Computed values

We ran r2SCAN+U on Bi2FeInO6 (R3) (at 300 K) and found that its frequency ω at which the normalized cumulative κL reaches 50% is 39 1/cm and its frequency ω at which the normalized cumulative κL reaches 90% is 137 1/cm. When T2-phase Ta5GeB2 is calculated with DFT (r2SCAN), the r.m.s. amplitude of thermal vibration of Ta along the c-axis at T = 298 K is 0.047 Å, the 298 K rms displacement ⟨u_⊥c²⟩^(1/2) of tantalum atoms is 0.047 Å, the r.m.s. amplitude of thermal vibration of Ge along the c-axis at T = 298 K is 0.055 Å, the 298 K rms displacement ⟨u_⊥c²⟩^(1/2) of germanium atoms is 0.052 Å, the r.m.s. amplitude of thermal vibration of B along the c-axis at T = 298 K is 0.065 Å and the 298 K rms displacement ⟨u_⊥c²⟩^(1/2) of boron atoms is 0.068 Å.